First-principles data

Within r2SCAN, Ti₆RhPt₅ in C2/m is found to have an electric field gradient Vzz at Rh of -2.14 ×10²¹ V/m² and an EFG asymmetry (Rh) of 0.95.

christelite (Cu₂Zn₃(SO₄)₂(OH)₆·4H₂O) was studied in HSE06, where its largest unsigned sphere-projected magnetic moment among copper sites equals 0.77 μB.

URhGa₅ in P4/mmm was studied in r2SCAN, where its E_f equals -0.5 eV per atom.

Zr₆FeCo in Amm2 was studied in r2SCAN, where its B0 equals 100 GPa.